Formula  Symmetry  Theory  Calculated band gap [eV]
Cu2HgSnTe3S  Cm, No. 8  DFT-HSE06  0.36
Sr4Cu2O7  P2_1/c, No. 14  DFT-HSE06  2.41